Calculations on Hf2V3Pt [R-3m] with DFT-r2SCAN yield a mean atomic volume of 16.3 Å^3/atom. Calculations on Zr3YC2S2 [P3m1, no. 156] with DFT-r2SCAN yield a Re(ε) at 633 nm of 3.8 and an optical dielectric constant (imaginary part, 633 nm) of 8.2. With DFT-r2SCAN, we obtain for Y5Co2Rh intermetallic [I4/mcm, no. 140] a mean atoms-in-molecules (AIM) basin volume for Y of 18.7 Å³, a mean atoms-in-molecules (AIM) basin volume for Co of 25.7 Å³ and a mean atoms-in-molecules (AIM) basin volume for Rh of 39.4 Å³. Calculations on SnNaSbTe3 [P3m1, no. 156] with DFT-HSE06 yield a theoretical bandgap energy of 0.75 eV.